Computed values

Formula, Space group, Case, Method, Remark, Result, observed
Ge2SiC, P3m1, P = 1 GPa, rev-vdW-DF2, -, change in volume -1.713 %, -
NiFe, R-3m, -, GGA-PBE, -, net moment 1.60 μB/atom, "Fe0.5Ni0.5 (alloy, Fm-3m): saturation moment per atom = 1.56 μB (single crystal, 300 K, disordered, volume magnetization)"
Sn2GeTe3, P-3m1, +2.4% uniaxial strain along [1-100], r2SCAN+SOC, -, calculated band gap 0.00 eV, -
LuNbO4, P-4m2, on the lattice of ScNbO4, HSE, -, calculated smallest direct gap 3.552 eV, -
vacancy-ordered double perovskite Rb2TiCl6, Fm-3m, -, GGA-PBE, -, lowest optical phonon at the zone centre (negative if imaginary) 23.16 cm⁻¹; mean electronic relative permittivity 3.079; long-wavelength refractive index (mean over directions) 1.755; birefringence (extraordinary less ordinary index) 0.000, -
WSe2, -, sheet, GGA-PBEsol, -, ionization energy 5.15 eV, -
Zr4CuLiSb6, I-42m, "ε_[110] = -3%, uniaxial", GGA-PBEsol, doubtful, energy relative to the unstrained cell 4.513 meV/atom, -
Ag2AlInTe4, I-4, -1.6% biaxial strain in the (001) plane, GGA-PBE, -, "energy relative to the unstrained cell 2.457 meV/atom; mean in-plane stress, positive in tension -0.713 GPa", -